| Crystal | Symmetry | Theory | Elastic stiffness constant C33 [GPa] | Elastic stiffness constant C44 [GPa] | Poisson's ratio (Hill) | Aggregate compressional wave velocity VP [km s⁻¹] | Shear sound speed (polycrystalline) [km s⁻¹] | Debye temperature from elastic constants [K] |
|---|---|---|---|---|---|---|---|---|
| Ta4MgC2As | P-6m2 | DFT (PBEsol) | 260.3 | 121.1 | 0.232 | 5.099 | 3.012 | 405.2 |
| PbMg₂Se₂Te | P3m1, No. 156 | DFT (PBEsol) | 95.32 | 36.91 | 0.271 | 3.969 | 2.224 | 253.2 |